DFT results

| crystal | symmetry | case | functional | result | measured |
|---|---|---|---|---|---|
| triclinic C<sub>6</sub>H<sub>14</sub>N<sub>2</sub>Te<sub>10</sub> | No. 2 | - | HSE06+D3(BJ) | computed lowest direct band-gap energy E<sub>dir</sub> 1.562 eV | - |
| orthorhombic PbHg<sub>4</sub>SeTe<sub>4</sub> | No. 44 | - | HSE06 | computed lowest direct band-gap energy E<sub>dir</sub> 1.133 eV; orientationally averaged effective hole mass (harmonic average) 2.074 m_e | - |
| C3H6CrN2O6 | P21/m | - | HSE06 | computed lowest direct band-gap energy E<sub>dir</sub> 2.874 eV | - |
| Cd4SSe2Te | P-4m2 | - | PBEsol | computed lowest direct band-gap energy E<sub>dir</sub> 0.420 eV | - |
| alpha-CO | - | - | DD-RSH-CAM | computed lowest direct band-gap energy E<sub>dir</sub> 13.00 eV | - |
| triclinic ordered Al<sub>0.75</sub>Ga<sub>0.25</sub>PS<sub>3</sub>Se | No. 1 | -1% equibiaxial strain in (001) | HSE06 | computed lowest direct band-gap energy E<sub>dir</sub> 3.186 eV | - |
| monoclinic C<sub>2</sub>H<sub>12</sub>Ga<sub>2</sub>N<sub>2</sub> | No. 14 | - | r2SCAN+D3(BJ) | computed lowest direct band-gap energy E<sub>dir</sub> 5.233 eV | - |
| Na2O | Fd-3m | +2% biaxial strain in the (111) plane | r2SCAN | computed lowest direct band-gap energy E<sub>dir</sub> 1.498 eV | - |
| C2N2Se | Cmce | at 2 GPa | rVV10 | computed lowest direct band-gap energy E<sub>dir</sub> 3.105 eV | - |
| KInBr3 | R-3 | on the lattice of KInCl3 | HSE06 | computed lowest direct band-gap energy E<sub>dir</sub> 1.919 eV | - |
| monoclinic Si<sub>4</sub>H<sub>8</sub>N<sub>2</sub>S<sub>2</sub> | No. 15 | (100) in-plane biaxial strain of -3%, no out-of-plane cell relaxation | HSE06 | computed lowest direct band-gap energy E<sub>dir</sub> 4.803 eV | - |
| alpha-Ga<sub>2</sub>O<sub>3</sub> | No. 167 | +1.2% equibiaxial strain in (10-10) | HSE06 | computed lowest direct band-gap energy E<sub>dir</sub> 4.631 eV; energy relative to the unstrained structure 3.178 meV atom⁻¹; avg. in-plane stress (+ = tension) 4.571 GPa | unstrained Ga2O3 (α (corundum), R-3c): smallest direct gap = 5.3 eV |
| hexagonal calcium bismuth titanium oxide CaBi<sub>2</sub>TiO<sub>6</sub> | No. 187 | in the CaBi<sub>2</sub>HfO<sub>6</sub> lattice | Hartree-Fock | computed lowest direct band-gap energy E<sub>dir</sub> 8.564 eV | - |
| trigonal cesium lithium zirconium fluoride CsLiZrF<sub>6</sub> | No. 149 | -1.5% equibiaxial strain in (0001) | HSE06 | computed lowest direct band-gap energy E<sub>dir</sub> 9.190 eV; orientationally averaged effective hole mass (harmonic average) 2.089 m_e; energy relative to the unstrained structure 1.899 meV atom⁻¹; avg. in-plane stress (+ = tension) -0.805 GPa | - |
| tetragonal ordered Ba<sub>0.75</sub>Ca<sub>0.25</sub>Te | No. 123 | - | PBEsol | computed lowest direct band-gap energy E<sub>dir</sub> 1.354 eV | - |
| monoclinic HSbSe<sub>2</sub> | No. 12 | - | ωB97X | computed lowest direct band-gap energy E<sub>dir</sub> 5.907 eV; median optical excitation energy 8.714 eV | - |
| triclinic C<sub>11</sub>H<sub>24</sub>Cl<sub>6</sub>Ga<sub>2</sub>Te<sub>2</sub> | No. 2 | - | PBEsol+D3(BJ) | computed lowest direct band-gap energy E<sub>dir</sub> 3.990 eV | - |
| tetragonal lead selenide PbSe | No. 139 | - | HSE06 | computed lowest direct band-gap energy E<sub>dir</sub> 1.692 eV; median optical excitation energy 3.478 eV | PbSe (rocksalt, Fm-3m): smallest direct gap = 0.29 eV (300 K, direct) |
| tetragonal cesium thallium fluoride Cs<sub>3</sub>TlF<sub>6</sub> | No. 139 | - | HSE06 | computed lowest direct band-gap energy E<sub>dir</sub> 5.891 eV; median optical excitation energy 14.83 eV | - |
| monoclinic C<sub>2</sub>H<sub>7</sub>ClN<sub>4</sub>O<sub>5</sub> | No. 14 | at 4 GPa | HSE06+D3(BJ) | computed lowest direct band-gap energy E<sub>dir</sub> 6.576 eV | - |
| Sc2InAl2N5 | R3m | at 1.5 GPa | PBEsol | computed lowest direct band-gap energy E<sub>dir</sub> 1.616 eV | - |
| orthorhombic CN<sub>6</sub>O | No. 62 | +2.25% equibiaxial strain in (001) | TASK | computed lowest direct band-gap energy E<sub>dir</sub> 4.436 eV | - |
| trigonal ordered Ga<sub>0.875</sub>Al<sub>0.125</sub>Te<sub>0.125</sub>Se<sub>0.875</sub> | No. 156 | - | MN12-SX | computed lowest direct band-gap energy E<sub>dir</sub> 1.472 eV | - |
| monoclinic CH<sub>4</sub>N<sub>2</sub>O | No. 14 | - | HSE06+D3 | computed lowest direct band-gap energy E<sub>dir</sub> 6.357 eV | - |
| orthorhombic barium lead tin oxide BaPbSn<sub>2</sub>O<sub>6</sub> | No. 38 | - | HSE06@PBE | computed lowest direct band-gap energy E<sub>dir</sub> 2.782 eV | - |
| orthorhombic lead tin sulfide Pb<sub>2</sub>SnS<sub>3</sub> | No. 38 | uniaxially strained by -1.5% along [001], zero transverse strain | HSE06 | computed lowest direct band-gap energy E<sub>dir</sub> 1.220 eV | - |
| monoclinic ordered Sn<sub>0.2</sub>Ge<sub>0.8</sub>Te | No. 8 | -2% [100] uniaxial strain | PBE0@PBE | computed lowest direct band-gap energy E<sub>dir</sub> 1.112 eV | - |
| cubic LiSbF<sub>6</sub> | No. 225 | - | HSEsol | computed lowest direct band-gap energy E<sub>dir</sub> 7.385 eV | - |
| rhombohedral RbBrCl<sub>2</sub> | No. 166 | +1% equibiaxial strain in (0001) | RS-DDH | computed lowest direct band-gap energy E<sub>dir</sub> 5.348 eV | - |
| C50H56F4N4S2 | P-1 | - | HSE06+D3(BJ) | computed lowest direct band-gap energy E<sub>dir</sub> 0.751 eV | - |
| SnZrO3 | Amm2 | +0.5% biaxial strain in the (010) plane | HSE06 | computed lowest direct band-gap energy E<sub>dir</sub> 3.437 eV; orientationally averaged effective hole mass (harmonic average) 0.559 m_e; energy relative to the unstrained structure 0.297 meV atom⁻¹; avg. in-plane stress (+ = tension) 0.927 GPa | - |
| hexagonal Ba<sub>3</sub>Sb<sub>2</sub>P | No. 189 | - | SCAN | computed lowest direct band-gap energy E<sub>dir</sub> 0.858 eV | - |